At the r2SCAN+rVV10 level, cubic Mg3Cu3P4 [P-43m, cubic] (remark: doubtful: it includes the strain energy of another functional's geometry) shows a heat of formation of -0.3 eV atom⁻¹.